When the reactant complex of the gas-phase abstraction Ru(chd)(CO)3 + Br → Ru(cyclo[CH2CHCHCHCHCH])(CO)3 + HBr (doublet; chd: 1,3-cyclohexadiene) is calculated with ωB97X-V, the bond length d_Ru–Br of the additional bond between the two reacting species is 2.53 Å, the Mayer bond order of the extra ruthenium–bromine bond connecting the two reactant fragments is 0.82, the sum of Hirshfeld charges on the atoms of the first reactant is 0.32 e and the net spin population on the first reactant fragment is 0.95.